At the ωB97M-V/C-PCM//B3LYP-D4 level, nucleophilic cleavage of the Ge–H bond in Ge(GeH3)(OH)2–H (a cluster model for Ge) by the F⁻ anion in aqueous media (3 added explicit waters, c(etchant) = 1 mol/L, along the associative path) (remark: this method missed its lab check) shows a Gibbs free energy of the reactant complex relative to the separated reactants at 25 °C of 23.4 kJ mol⁻¹, a ΔG_TS1 relative to the sum of the isolated reactants (Ge–F bond making, T = 25 °C) of 38.0 kJ mol⁻¹, a Gibbs energy change from the separated reactants to the first intermediate (adduct) at 25 °C of 28.2 kJ mol⁻¹, a Gibbs free energy of TS2 (Ge–H bond cleavage) relative to the separated reactants at 25 °C of 126.0 kJ mol⁻¹, a relative Gibbs energy ΔG of INT2 (bond cleaved, incoming group bound to the central atom, 25 °C, separated reactants as zero) of 126.8 kJ mol⁻¹ and a Gibbs free energy of TS3 (2 H transfers) relative to the separated reactants at 25 °C of 138.6 kJ mol⁻¹. According to LC-ωPBE-D3(BJ)/SMD//B3LYP-D4, water-induced Si–Si bond scission in the Si(OH)3-SiH3 cluster model of silicon in aqueous solution (1 further explicit water, in pure water, associative path) (remark: this method missed its lab check) has a Gibbs free energy of the reactant complex relative to the separated reactants at 25 °C of 14.4 kJ mol⁻¹, a Gibbs energy change from the separated reactants to the first intermediate (adduct) at 25 °C of 70.7 kJ mol⁻¹, a free energy of the second transition state (Si–Si bond breaking with hydrogen transfer) with respect to the isolated reactants at 25 °C of 129.5 kJ mol⁻¹, a relative Gibbs energy ΔG of INT2 (bond cleaved, incoming group bound to the central atom, 25 °C, separated reactants as zero) of 117.4 kJ mol⁻¹, a Gibbs free energy of TS3 (2 H transfers) relative to the separated reactants at 25 °C of 119.9 kJ mol⁻¹ and a free energy of the product complex with respect to the isolated reactants at 25 °C of -86.4 kJ mol⁻¹. At the PBE0-D3(BJ)/SMD//B3LYP-D4 level, the aqueous cleavage of the Si-O bond of Si(OH)-O at a corner of the prism Si6O9, on the edge between its two triangles, whose other corners bear H (a cluster model of SiO2) by water (associative route in pure H₂O, 3 explicit waters in addition to the reactants) (remark: this method missed its lab check) shows a Gibbs free energy of the reactant complex relative to the separated reactants at 25 °C of 10.5 kJ mol⁻¹, a ΔG_TS1 relative to the sum of the isolated reactants (Si–O bond making, T = 25 °C) of 50.9 kJ mol⁻¹, a Gibbs energy change from the separated reactants to the first intermediate (adduct) at 25 °C of 45.0 kJ mol⁻¹, a Gibbs free energy of the second intermediate (adduct) relative to the separated reactants at 25 °C of 72.5 kJ mol⁻¹, a Gibbs free energy of the third transition state (Si–O cleavage with 2 H transfers) relative to the separated reactants at 25 °C of 94.1 kJ mol⁻¹ and a free energy of the product complex with respect to the isolated reactants at 25 °C of 6.8 kJ mol⁻¹. At the ωB97M-V/C-PCM//B3LYP-D4 level, the aqueous cleavage of the Si-Ge bond of SiH(GeH3)2-GeH3 (a cluster model of SiGe) by HF2⁻ (3 further explicit waters, etchant at 1 mol/L, associative path) (remark: this method missed its lab check) shows a Gibbs free energy of the reactant complex relative to the separated reactants at 25 °C of 39.8 kJ mol⁻¹, a free energy of activation from the separated reactants to the first transition state at 25 °C (Si–F bond formation with 2 hydrogen transfers) of 74.7 kJ mol⁻¹, a Gibbs energy change from the separated reactants to the first intermediate (adduct) at 25 °C of 58.9 kJ mol⁻¹, a relative Gibbs energy ΔG of INT2 (bond cleaved, incoming group bound to the central atom, 25 °C, separated reactants as zero) of 82.6 kJ mol⁻¹, a Gibbs free energy change from the separate reactants to transition state 3 (forming the Si–F bond and transferring H) at 25 °C of 88.2 kJ mol⁻¹ and a ΔG(INT3) vs. separated reactants (bond broken, new group on the center, 25 °C) of 93.8 kJ mol⁻¹. According to ωB97M-V/C-PCM//B3LYP-D4, aqueous-phase scission of the silicon–oxygen bond in Si(OH)F2-OSiH3 (a molecular model for SiO2) by H2SO4 (extra explicit H2O: 3, etchant: 1 mol/L, preassociated, mechanism: associative) (remark: this method missed its lab check) has a Gibbs free energy of the reactant complex relative to the separated reactants at 25 °C of 13.9 kJ mol⁻¹, a ΔG_TS1 relative to the sum of the isolated reactants (Si–O bond making, T = 25 °C) of 35.0 kJ mol⁻¹, a Gibbs energy change from the separated reactants to the first intermediate (adduct) at 25 °C of 32.9 kJ mol⁻¹, a Gibbs free energy of the second intermediate (adduct) relative to the separated reactants at 25 °C of 66.9 kJ mol⁻¹, a TS3 free energy vs. free reactants (Si-O bond rupture, 25 °C) of 70.0 kJ mol⁻¹ and a free energy of the product complex with respect to the isolated reactants at 25 °C of 38.5 kJ mol⁻¹. According to r2SCAN-D4/SMD//B3LYP-D4, Ge–H bond cleavage in the germanium cluster model Ge(GeH3)3-H by OH⁻ in aqueous solution (adduct-free direct pathway, 1 M etchant, 3 added explicit waters) (remark: this method missed its lab check) has a Gibbs free energy of the reactant complex relative to the separated reactants at 25 °C of 28.3 kJ mol⁻¹, a ΔG of the intermediate vs. separated reactants (bond broken, new group bound to the center, 25 °C) of 110.4 kJ mol⁻¹, a ΔG‡(TS2, H transfer) measured from the separated reactants at 25 °C of 109.5 kJ mol⁻¹ and a free energy of the product complex with respect to the isolated reactants at 25 °C of 13.3 kJ mol⁻¹. At the ωB97M-V/SMD//B3LYP-D4 level, the aqueous cleavage of the Ge-H bond of Ge(GeH3)2(SiH3)-H (a cluster model of SiGe) by F⁻ (3 further explicit waters, etchant at 1 mol/L, direct path with no adduct) (remark: this method missed its lab check) shows a Gibbs free energy of the reactant complex relative to the separated reactants at 25 °C of 33.9 kJ mol⁻¹, a ΔG‡ vs. separated reactants (Ge–F formation, Ge–H cleavage, H transfer, 25 °C) of 176.5 kJ mol⁻¹ and a free energy of the product complex with respect to the isolated reactants at 25 °C of 67.4 kJ mol⁻¹. According to LC-ωPBE-D3(BJ)/SMD//B3LYP-D4, In–O bond scission in InF2(H2O)-OIn(OH)2(H2O), a molecular model of In2O3, via acidic hydrolysis with H3O⁺ in water (1 M etchant, +3 explicit H2O, hydrolytic cleavage) (remark: this method missed its lab check; includes the metal's uptake of water; the metal may hold too few waters; forms with a further bridge, which can be much lower, were left out) has a Gibbs free energy of the reactant complex relative to the separated reactants at 25 °C of -81.8 kJ mol⁻¹, a relative Gibbs free energy of the In–O cleavage TS at 25 °C (separated reactants = 0) of -32.6 kJ mol⁻¹ and a free energy of the product complex with respect to the isolated reactants at 25 °C of -45.6 kJ mol⁻¹. According to ωB97M-V/C-PCM//B3LYP-D4, rupture of the W–O bond of WO2(OH)-OWO2OH (a molecular model of WO3) on attack by acetic acid in water (3 additional explicit H₂O, etchant at 1 mol L⁻¹, path starting with binding of the new group at the metal center) (remark: this method missed its lab check; includes the metal's uptake of water; the metal may hold too few waters; forms with a further bridge, which can be much lower, were left out) has a Gibbs free energy of the reactant complex relative to the separated reactants at 25 °C of -57.4 kJ mol⁻¹, a ΔG_TS1 relative to the sum of the isolated reactants (W–O bond making, T = 25 °C) of -1.4 kJ mol⁻¹, a Gibbs free energy at 25 °C of intermediate Int1 (after the metal binds a new ligand other than water, before bond cleavage) referenced to the infinitely separated reactants of -50.4 kJ mol⁻¹, a ΔG‡(TS2, H transfer) measured from the separated reactants at 25 °C of -35.3 kJ mol⁻¹, a Gibbs energy of the 2nd intermediate with respect to the infinitely separated reactants at 25 °C (bond retained, new group other than water coordinated to the metal) of -35.8 kJ mol⁻¹ and a free energy of the product complex with respect to the isolated reactants at 25 °C of -6.8 kJ mol⁻¹. At the ωB97M-V/SMD//B3LYP-D4 level, the rupture of the Si–Br bond of the post-halogen-etch silicon model cluster Si(SiH3)3–Br by HF(aq) (2 added explicit waters, c(etchant) = 1 mol/L, along the associative path) (remark: this method missed its lab check) shows a Gibbs free energy of the reactant complex relative to the separated reactants at 25 °C of 27.2 kJ mol⁻¹, a first transition-state free energy with respect to infinitely separated reactants (silicon–fluorine bond formation and hydrogen transfer, 25 °C) of 31.6 kJ mol⁻¹, a Gibbs free energy of the intermediate (adduct) relative to the separated reactants at 25 °C of 12.4 kJ mol⁻¹, a G_rel of transition state 2 (H transfer and Si–Br bond rupture, 25 °C, zero at the isolated reactants) of 43.7 kJ mol⁻¹ and a free energy of the product complex with respect to the isolated reactants at 25 °C of -0.1 kJ mol⁻¹. At the LC-ωPBE-D3(BJ)/SMD//B3LYP-D4 level, the aqueous cleavage of the Zn-O bond of Zn(OH)(H2O)2-OZn(OH)(H2O)2 (a cluster model of an oxide of In, Ga, Zn or Sn, such as IGZO or ITO) by F⁻ (3 additional explicit H₂O, etchant at 1 mol L⁻¹, path starting with binding of the new group at the metal center) (remark: this method missed its lab check; includes the metal's uptake of water; the metal may hold too few waters; forms with a further bridge, which can be much lower, were left out) shows a Gibbs free energy of the reactant complex relative to the separated reactants at 25 °C of 1.5 kJ mol⁻¹, a ΔG_TS1 relative to the sum of the isolated reactants (Zn–F bond making, T = 25 °C) of 26.8 kJ mol⁻¹, a Gibbs free energy change from the separated reactants to the bond-intact intermediate bearing a new non-water ligand on the metal center at 25 °C of 3.1 kJ mol⁻¹, a Gibbs free energy of TS2 (Zn–O bond cleavage) relative to the separated reactants at 25 °C of 33.9 kJ mol⁻¹ and a free energy of the product complex with respect to the isolated reactants at 25 °C of 16.8 kJ mol⁻¹. According to DLPNO-CCSD(T)/CBS//B3LYP-D4 plus ωB97M-V/SMD solvation, the aqueous cleavage of the Si-O bond of Si(OH)3-OCH3 (a cluster model of deposited SiO2) by OH⁻ (3 added explicit waters, c(etchant) = 1 mol/L, along the associative path) (remark: this method missed its lab check) has a Gibbs free energy of the reactant complex relative to the separated reactants at 25 °C of -9.0 kJ mol⁻¹, a ΔG_TS1 relative to the sum of the isolated reactants (Si–O bond making, T = 25 °C) of 42.0 kJ mol⁻¹, a Gibbs free energy of the intermediate (adduct) relative to the separated reactants at 25 °C of 3.2 kJ mol⁻¹, a Gibbs free energy of TS2 (Si–O bond cleavage) relative to the separated reactants at 25 °C of 35.2 kJ mol⁻¹ and a free energy of the product complex with respect to the isolated reactants at 25 °C of -11.8 kJ mol⁻¹. At the ωB97M-V/SMD//B3LYP-D4 level, the aqueous cleavage of the Si-Si bond of SiH(OH)-Si on an edge of a ten-atom cage cut from silicon and capped with H, as on a (100) face (a cluster model of silicon) by OH⁻ (3 further explicit waters, etchant at 1 mol/L, associative path) (remark: this method missed its lab check) shows a Gibbs free energy of the reactant complex relative to the separated reactants at 25 °C of -20.4 kJ mol⁻¹, a first transition-state free energy with respect to infinitely separated reactants (silicon–oxygen bond formation and hydrogen transfer, 25 °C) of 36.6 kJ mol⁻¹, a Gibbs energy change from the separated reactants to the first intermediate (adduct) at 25 °C of -1.1 kJ mol⁻¹, a ΔG_TS2 (Si-Si breaking, T = 25 °C, relative to the free reactants) of 17.3 kJ mol⁻¹, a relative Gibbs energy ΔG of INT2 (bond cleaved, incoming group bound to the central atom, 25 °C, separated reactants as zero) of -25.0 kJ mol⁻¹ and a G(TS3, H transfer) − G(isolated reactants) at 25 °C of -8.6 kJ mol⁻¹. At the PBE0-D3(BJ)/SMD//B3LYP-D4 level, the oxidative attack of aqueous H2O2, together with HCl, on the Ge–Si bond of the SiGe model cluster GeH2(SiH3)-SiH3 (3 additional explicit water molecules, 1 M preassociated etchant, single-step oxidation) (remark: this method missed its lab check) shows a Gibbs free energy of the reactant complex relative to the separated reactants at 25 °C of 30.1 kJ mol⁻¹, a Gibbs energy of the transition state relative to the separated reactants (Ge-O forms, Si-O forms, Ge-Si breaks, O-O breaks and H transfer, 25 °C) of 123.4 kJ/mol and a free energy of the product complex with respect to the isolated reactants at 25 °C of -400.8 kJ mol⁻¹. At the r2SCAN-D4/SMD//B3LYP-D4 level, Si nitride Si-N scission by H3PO4 (Si(OH)3-NHSiF3 cluster, aqueous phase) (3 added explicit waters, c(etchant) = 1 mol/L, along the associative path) (remark: this method missed its lab check) shows a Gibbs free energy of the reactant complex relative to the separated reactants at 25 °C of 11.6 kJ mol⁻¹, a ΔG_TS1 relative to the sum of the isolated reactants (Si–O bond making, T = 25 °C) of 38.2 kJ mol⁻¹, a Gibbs energy change from the separated reactants to the first intermediate (adduct) at 25 °C of 25.9 kJ mol⁻¹, a ΔG‡(TS2, H transfer) measured from the separated reactants at 25 °C of 41.1 kJ mol⁻¹, a Gibbs free energy of the second intermediate (adduct) relative to the separated reactants at 25 °C of 31.1 kJ mol⁻¹ and a G(TS3, H transfer) − G(isolated reactants) at 25 °C of 55.3 kJ mol⁻¹. According to LC-ωPBE-D3(BJ)/SMD//B3LYP-D4, the oxidation by aqueous H2O2 of the Si–Si bond in silicon modeled as a SiH2(OH)–SiH(SiH3)2 cluster (3 additional explicit water molecules, 1 M etchant, stepwise oxidation) (remark: this method missed its lab check) has a Gibbs free energy of the reactant complex relative to the separated reactants at 25 °C of 26.2 kJ mol⁻¹, a Gibbs energy change from the separated reactants to the first intermediate (adduct) at 25 °C of 73.8 kJ mol⁻¹, a ΔG‡ of TS2 (2 H transfers) measured from the separated reactants at 25 °C of 72.8 kJ mol⁻¹, a Gibbs free energy of the second intermediate (adduct) relative to the separated reactants at 25 °C of 42.9 kJ mol⁻¹, a Gibbs energy of the third transition state relative to the separated reactants (Si-O forms, Si-Si breaks, O-O breaks and H transfer, 25 °C) of 113.2 kJ/mol and a free energy of the product complex with respect to the isolated reactants at 25 °C of -484.8 kJ mol⁻¹. According to ωB97M-V/SMD//B3LYP-D4, OH⁻-induced splitting of Si(OSiH3)3-OSiH3 (SiO2 model cluster) at its Si–O bond under aqueous conditions (3 added explicit waters, c(etchant) = 1 mol/L, along the associative path) (remark: this method missed its lab check) has a Gibbs free energy of the reactant complex relative to the separated reactants at 25 °C of 41.5 kJ mol⁻¹, a ΔG_TS1 relative to the sum of the isolated reactants (Si–O bond making, T = 25 °C) of 54.2 kJ mol⁻¹, a Gibbs free energy of the intermediate (adduct) relative to the separated reactants at 25 °C of 1.8 kJ mol⁻¹, a Gibbs free energy of TS2 (Si–O bond cleavage) relative to the separated reactants at 25 °C of 28.5 kJ mol⁻¹ and a free energy of the product complex with respect to the isolated reactants at 25 °C of -9.6 kJ mol⁻¹. According to ωB97M-V/SMD//B3LYP-D4, the rupture of the Si–O bond of the HSQ model compound SiH(OH)2–OSiH3 by the F⁻ anion in aqueous media (3 added explicit waters, c(etchant) = 1 mol/L, along the associative path) (remark: this method missed its lab check) has a Gibbs free energy of the reactant complex relative to the separated reactants at 25 °C of 16.5 kJ mol⁻¹, a ΔG_TS1 relative to the sum of the isolated reactants (Si–F bond making, T = 25 °C) of 33.8 kJ mol⁻¹, a Gibbs free energy of the intermediate (adduct) relative to the separated reactants at 25 °C of 23.3 kJ mol⁻¹, a Gibbs free energy of TS2 (Si–O bond cleavage) relative to the separated reactants at 25 °C of 53.4 kJ mol⁻¹ and a free energy of the product complex with respect to the isolated reactants at 25 °C of 34.5 kJ mol⁻¹. According to ωB97M-V/C-PCM//B3LYP-D4, the aqueous cleavage of the Si-N bond of SiF3-N(SiH3)2 (a cluster model of silicon nitride) by water (helped by NH4⁺) (3 added explicit waters, c(etchant) = 1 mol/L, along the associative path) (remark: this method missed its lab check) has a Gibbs free energy of the reactant complex relative to the separated reactants at 25 °C of 37.7 kJ mol⁻¹, a ΔG_TS1 relative to the sum of the isolated reactants (Si–O bond making, T = 25 °C) of 49.2 kJ mol⁻¹, a Gibbs energy change from the separated reactants to the first intermediate (adduct) at 25 °C of 31.5 kJ mol⁻¹, a Gibbs free energy of the second intermediate (adduct) relative to the separated reactants at 25 °C of 32.8 kJ mol⁻¹, a G(TS3, H transfer) − G(isolated reactants) at 25 °C of 54.2 kJ mol⁻¹ and a relative free energy ΔG of the adduct INT3 at 25 °C with the separated reactants as reference of 22.0 kJ mol⁻¹. According to LC-ωPBE-D3(BJ)/SMD//B3LYP-D4, the reaction of aqueous HF with GeH2(SiH3)-H (a cluster model of SiGe) that breaks the Ge-H bond (adduct-free direct pathway, 1 M etchant, 3 added explicit waters) (remark: this method missed its lab check) has a Gibbs free energy of the reactant complex relative to the separated reactants at 25 °C of 28.6 kJ mol⁻¹, an activation free energy ΔG‡ for Ge–H scission with Ge–F bond formation and 4 H transfers at 25 °C (referenced to infinitely separated reactants) of 149.0 kJ mol⁻¹ and a free energy of the product complex with respect to the isolated reactants at 25 °C of 20.7 kJ mol⁻¹. At the LC-ωPBE-D3(BJ)/SMD//B3LYP-D4 level, the aqueous cleavage of the Si-O bond of Si(OSiH3)2F-OSiH3 (a cluster model of SiO2) by OH⁻ (3 further explicit waters, etchant at 1 mol/L, associative path) (remark: this method missed its lab check) shows a Gibbs free energy of the reactant complex relative to the separated reactants at 25 °C of 36.9 kJ mol⁻¹, a Gibbs free energy of the intermediate (adduct) relative to the separated reactants at 25 °C of -22.6 kJ mol⁻¹, a Gibbs free energy of TS2 (Si–O bond cleavage) relative to the separated reactants at 25 °C of 28.0 kJ mol⁻¹ and a free energy of the product complex with respect to the isolated reactants at 25 °C of -16.9 kJ mol⁻¹. According to LC-ωPBE-D3(BJ)/SMD//B3LYP-D4, the aqueous cleavage of the Si-O bond of Si(CH3)2(CH2OC(O)(C(CH3)(=CH2)))-OCH3 by acid hydrolysis with H3O⁺ (3 added explicit waters, c(etchant) = 1 mol/L, along the associative path) (remark: this method missed its lab check) has a Gibbs free energy of the reactant complex relative to the separated reactants at 25 °C of 21.3 kJ mol⁻¹, a first transition-state free energy with respect to infinitely separated reactants (silicon–oxygen bond formation and hydrogen transfer, 25 °C) of 59.8 kJ mol⁻¹, a Gibbs free energy of the intermediate (adduct) relative to the separated reactants at 25 °C of 57.8 kJ mol⁻¹, a G_rel of transition state 2 (H transfer and Si–O bond rupture, 25 °C, zero at the isolated reactants) of 60.6 kJ mol⁻¹ and a free energy of the product complex with respect to the isolated reactants at 25 °C of 19.7 kJ mol⁻¹. At the DLPNO-CCSD(T)/CBS//B3LYP-D4 plus ωB97M-V/SMD solvation level, the SiF3-OB(OH)2 + OH⁻ reaction in water (Si–O cleavage, borosilicate glass cluster model) (3 added explicit waters, c(etchant) = 1 mol/L, along the associative path) (remark: this method missed its lab check) shows a Gibbs free energy of the reactant complex relative to the separated reactants at 25 °C of -20.7 kJ mol⁻¹, a first transition-state free energy with respect to infinitely separated reactants (silicon–oxygen bond formation and hydrogen transfer, 25 °C) of -1.8 kJ mol⁻¹, a Gibbs energy change from the separated reactants to the first intermediate (adduct) at 25 °C of -83.0 kJ mol⁻¹, a G_rel(TS2) at 25 °C (Si–O bond making, isolated reactants = 0) of -45.2 kJ mol⁻¹, a Gibbs free energy of the second intermediate (adduct) relative to the separated reactants at 25 °C of -53.2 kJ mol⁻¹ and a Gibbs free energy of the third transition state (Si–O cleavage with 3 H transfers) relative to the separated reactants at 25 °C of -4.7 kJ mol⁻¹. According to LC-ωPBE-D3(BJ)/SMD//B3LYP-D4, the aqueous cleavage of the Sn-O bond of Sn(OH)3-OSi(OH)3 (a cluster model of a silicate of Sn) by acid hydrolysis with H3O⁺ (1 M etchant, +3 explicit H2O, hydrolytic cleavage) (remark: this method missed its lab check; includes the metal's uptake of water; the metal may hold too few waters; forms with a further bridge, which can be much lower, were left out) has a Gibbs free energy of the reactant complex relative to the separated reactants at 25 °C of -36.5 kJ mol⁻¹, a relative Gibbs free energy of the Sn–O cleavage TS at 25 °C (separated reactants = 0) of 8.2 kJ mol⁻¹ and a free energy of the product complex with respect to the isolated reactants at 25 °C of -6.4 kJ mol⁻¹.